HSE06+D3 gives C8H18As2O4 (C2/m) (at 4 GPa) a unit-cell parameter a of 12.29 angstrom, a lattice parameter b of 6.426 angstrom, a c lattice constant of 7.465 angstrom, a ρ_calc of 1.976 g/cm^3, a mean NN distance of 1.143 angstrom and a distance from arsenic to the closest atom in its first coordination shell of 1.501 angstrom.
r2SCAN meta-GGA predicts that AgCo6Ni (P4/mmm) has a unit-cell parameter a of 3.623 angstrom, a c lattice constant of 7.105 angstrom, a ρ_calc of 9.260 g/cm^3, a mean NN distance of 2.484 angstrom, a distance from silver to the closest atom in its first coordination shell of 2.562 angstrom and a maximum first-shell bond length around silver of 2.619 angstrom.
r2SCAN meta-GGA gives Cu4NiPt2Rh (I4/mmm) a unit-cell parameter a of 5.314 angstrom, a c lattice constant of 7.212 angstrom, a ρ_calc of 13.14 g/cm^3, a mean NN distance of 2.604 angstrom, a distance from copper to the closest atom in its first coordination shell of 2.604 angstrom and a maximum first-shell bond length around copper of 2.657 angstrom.
HSE06+D3 predicts that ScSiSe3 (R-3) has a unit-cell parameter a of 6.473 angstrom, a c lattice constant of 20.57 angstrom, a ρ_calc of 4.138 g/cm^3, a mean NN distance of 2.364 angstrom, a distance from selenium to the closest atom in its first coordination shell of 2.279 angstrom and a maximum first-shell bond length around selenium of 2.279 angstrom.
r2SCAN meta-GGA predicts that AgCuIn (P-6m2) (at 6 GPa) has a unit-cell parameter a of 4.531 angstrom, a c lattice constant of 10.94 angstrom, a ρ_calc of 9.773 g/cm^3, a mean NN distance of 2.626 angstrom, a distance from indium to the closest atom in its first coordination shell of 2.616 angstrom and a maximum first-shell bond length around indium of 3.007 angstrom.
r2SCAN meta-GGA predicts that ordered Si0.125Ge0.875 (P-4m2) has a unit-cell parameter a of 3.991 angstrom, a c lattice constant of 11.27 angstrom, a ρ_calc of 4.965 g/cm^3, a mean NN distance of 2.437 angstrom, a distance from germanium to the closest atom in its first coordination shell of 2.416 angstrom and a maximum first-shell bond length around germanium of 2.454 angstrom.
r2SCAN meta-GGA predicts that Al2LaLi3 (P6/mmm) has a unit-cell parameter a of 5.559 angstrom, a c lattice constant of 4.777 angstrom, a ρ_calc of 2.776 g/cm^3, a mean NN distance of 2.884 angstrom, a distance from aluminum to the closest atom in its first coordination shell of 2.878 angstrom and a maximum first-shell bond length around aluminum of 3.209 angstrom.
PBE+U predicts that As2CoLiO7 (C2) has a unit-cell parameter a of 6.655 angstrom, a lattice parameter b of 8.411 angstrom, a c lattice constant of 4.792 angstrom and a conventional-cell β of 103.1 degrees.
HSE06+D3 gives AsBrTe (C2/m) a unit-cell parameter a of 13.44 angstrom, a lattice parameter b of 3.926 angstrom, a c lattice constant of 8.709 angstrom, a ρ_calc of 5.430 g/cm^3, a mean NN distance of 2.717 angstrom and a conventional-cell β of 131.2 degrees.
r2SCAN meta-GGA gives ordered Si0.5Ge0.375Sn0.125 (Pmm2) a unit-cell parameter a of 4.002 angstrom, a lattice parameter b of 8.016 angstrom, a c lattice constant of 5.656 angstrom, a ρ_calc of 4.109 g/cm^3, a mean NN distance of 2.425 angstrom and a distance from tin to the closest atom in its first coordination shell of 2.546 angstrom.
DFT (PBEsol) gives ErKO2 (R-3m) (-0.8% uniaxial strain along [0001]) (remark: doubtful: the cells may be in different spin or electronic states, so their differences needn't come from the stated change) a unit-cell parameter a of 3.425 angstrom, a ρ_calc of 6.401 g/cm^3, a mean NN distance of 2.396 angstrom, a distance from potassium to the closest atom in its first coordination shell of 2.751 angstrom, a maximum first-shell bond length around potassium of 2.751 angstrom and an average transverse strain of 0.100 %. Experiment gives unstrained ErKO2 (α-NaFeO2 type, R-3m) a = 3.43, c = 18.58 Å (X-ray powder diffraction) and a density of 6.25 g/cm³ (X-ray density).
r2SCAN meta-GGA gives Ge2MoSi4Ta2 (C2) a unit-cell parameter a of 4.770 angstrom, a lattice parameter b of 8.361 angstrom, a c lattice constant of 6.598 angstrom, a ρ_calc of 9.030 g/cm^3, a mean NN distance of 2.565 angstrom and a conventional-cell β of 90.12 degrees.